{"compound": "Zr3Sb", "space_group": "Pm-3n", "method": "r2SCAN", "calculated band gap [eV]": 0.00}